* In2AlP3 (Imm2, No. 44), temperature: 300: r2SCAN meta-GGA lattice thermal conductivity along the c axis at 300 K (BTE, r2SCAN) 29.82 W m-1 K-1
* SrAl4O7 (C2/c, No. 15): Boltzmann equation in r2SCAN r2SCAN BTE coherent share of κ_lat at 300 K 6.67 %, anisotropy factor κ_lat(max)/κ_lat(min) at T = 300 K from the BTE with the r2SCAN meta-GGA 1.56, minimum over directions of the lattice thermal conductivity κ_l at 300 K from r2SCAN Boltzmann transport 7.04 W m-1 K-1, mean fractional phonon linewidth at T = 300 K from r²SCAN Boltzmann transport calculations 1.14 %, r²SCAN-calculated mean κ_ph at 300 K 8.37 W m-1 K-1
* TiV2Cr (Immm, No. 71), (112) surface: r2SCAN meta-GGA surface energy σ 2.2 J m⁻²
* BaAu3Cd2 (Cmcm, No. 63), (221) surface: r2SCAN meta-GGA surface energy σ 0.7 J m⁻²
* CaMnSe2 (P-4m2, No. 115): r2SCAN meta-GGA average volume per atom 30 A^3/atom
* kesterite AgCuZnSnSe4, (213) surface: r2SCAN meta-GGA (remark: may be polar) surface energy σ 0.4 J m⁻²
* MgGeAs2 (I-42d, No. 122), (100) surface: r2SCAN meta-GGA surface energy σ 0.8 J m⁻²
* NbVGeC (P-3m1), (10-10) surface: r2SCAN meta-GGA surface energy σ 1.8 J m⁻²
* Y4GeSe3 (I4/mmm, No. 139): r2SCAN, from the optical spectrum ω_p,intra 4.43 eV
* Sc3SiS2 (Immm, No. 71): r2SCAN meta-GGA electron–phonon coupling constant times mean square phonon energy (r2SCAN, including any spin–orbit correction) 208 meV², r2SCAN logarithmically averaged phonon energy ħω_log, with the spin-orbit coupling correction if any 26.8 meV
* Ca3TeO6 (R-3, No. 148), temperature: 300: Boltzmann equation in PET-MAD, on a structure that the potential relaxed and DFT didn't directionally averaged lattice contribution to the thermal conductivity at 300 K (MLFF + BTE) 8.88 W m-1 K-1, largest principal value of the lattice thermal conductivity tensor at 300 K (machine learning interatomic potential, phonon BTE) 9.35 W m-1 K-1, κ_L along the lowest-κ direction at 300 K (MLIP, BTE) 7.94 W m-1 K-1, ratio of largest to smallest principal lattice thermal conductivity at 300 K from the phonon Boltzmann equation with a machine-learnt potential 1.18, isotropic average of κ_l at 300 K in the absence of isotopic disorder (MLFF-based Boltzmann transport calculation) 8.97 W m-1 K-1, average phonon linewidth as a percentage of frequency at 300 K from a BTE calculation with a machine learning potential (MLP) 1.32 %
* CuZn2AlS4 (I-4, No. 82), (102) surface: r2SCAN meta-GGA surface energy σ 0.6 J m⁻²
* Lu3Os (Pnma, No. 62): isotropic Eliashberg theory in r2SCAN isotropic Eliashberg T_c 0.0 K
* Ag2ZnMnO4 (P2/c, No. 13): r2SCAN+U average volume per atom 12 A^3/atom
* NbPt5 (Cmmm, No. 65): r2SCAN meta-GGA λ⟨ω²⟩ 66.6 meV², logarithmic average phonon frequency ω_log in r2SCAN 12.5 meV
* CdGa4As4S (R3m): r2SCAN meta-GGA density ρ 5.16 g/cc, signed distance to the hull of all other phases (positive above) 7 meV/atom, cohesive energy per atom 3.19 eV/atom
* Al4GeS7 (Pmn2_1, No. 31): r2SCANh net magnetic moment μ 0.0 μ_B/atom
* Mg2ScCr3Se8 (R-3m, No. 166): r2SCAN meta-GGA E_form -1.2 eV/atom
* MgCd2Se2S (Cmc21), (100) surface: r2SCAN meta-GGA surface energy σ 0.4 J m⁻²
* Ca5Al2Sb6 (Pbam): r2SCAN+rVV10 with independent particles and HSE06's gap polarization anisotropy of the absorption onset 0.42 eV, IPA optical dielectric constant 11.64, photovoltaic efficiency limit for an absorber thickness of 500 nm 16.1 %, absorption coefficient at 589 nm 11.73 per μm
* MgBeSn2As4 (I-4, No. 82): Boltzmann equation in r2SCAN+rVV10 r2SCAN BTE coherent share of κ_lat at 300 K 0.27 %, anisotropy factor κ_lat(max)/κ_lat(min) at T = 300 K from the BTE with the r2SCAN meta-GGA 1.10, minimum over directions of the lattice thermal conductivity κ_l at 300 K from r2SCAN Boltzmann transport 14.98 W m-1 K-1, mean fractional phonon linewidth at T = 300 K from r²SCAN Boltzmann transport calculations 0.56 %, r2SCAN BTE lattice thermal conductivity at 300 K, averaged over x, y and z 15.94 W m-1 K-1
* MgSnAsP (I2_12_12_1, No. 24), (102) surface: r2SCAN+rVV10 VBM depth below vacuum 5.4 eV
* YWB4 (Pbam, No. 55): perturbation theory (r2SCAN) ε_∞ (AMSET input) 29.1
* Na2ZnSi2O6 (Fdd2, No. 43): HSE06 hybrid DFT calculated band-gap energy 5.8 eV